DFT results

MACE-MPA-0 (machine-learned potential) predicts that Sc4GeTe3 (Pm-3m) has a ΔH_f of -1.05 eV atom⁻¹. LDA gives rock-salt NaCl (Fm-3m) a conduction-band effective mass of 0.37 m_0. GGA-PBEsol gives Cu4Ge2Se3S3 (Pm) a near-Fermi-level density of states (DOS, window half-width ≈ 0.4 eV) of 0.605 states/eV per atom and a relative energy taking the Pmm2 atomic ordering with 56% unlike-species pairs as zero of 120.6 meV per atom. MACE-MPA-0 (machine-learned potential) predicts that K2Se5 (potassium pentaselenide) (C2/m) (P = 1 GPa) has an average volume per atom of 29.3 Å³/atom. r²SCAN predicts that LaB6 (lanthanum hexaboride) (Pm-3m) has a bulk modulus K of 180 GPa. As measured, LaB6 (Pm-3m) has a bulk modulus of 163.2 GPa (single crystal, 300 K, derived from measured elastic constants, sound velocity). PET-OMat-S (machine-learned potential) predicts that the Au-Mg compound Au3Mg4 (I4/mmm) (+1.2% equibiaxial strain in (110)) has an average volume per atom of 19.3 Å³/atom. HSE gives LaPt4Si (Cmmm) a near-Fermi-level density of states (DOS, window half-width ≈ 0.2 eV) of 0.347 states/eV per atom. Stillinger-Weber (force field) gives Cd3Hg2SSe4 (R3m) (+1% axial strain in the [0001] direction) an average volume per atom of 27.4 Å³/atom. GGA-PBEsol gives the gallium aluminum arsenide Ga2AlAs3 (I-4m2) (+2.4% biaxial strain parallel to (001), zero out-of-plane strain) an E_strain of 11.95 meV per atom and a mean biaxial stress (tension positive) of 3.444 GPa. LAK gives PbB2HfO6 (R-3) a conduction-band effective mass of 0.71 m_0. r²SCAN predicts that In5AlN4P2 (P3m1) (+1% axial strain in the [11-20] direction) has an average volume per atom of 17.7 Å³/atom. SCAN0 predicts that AlSbSe (Cm) (on the lattice of InSbSe) has a calculated band gap of 2.48 eV.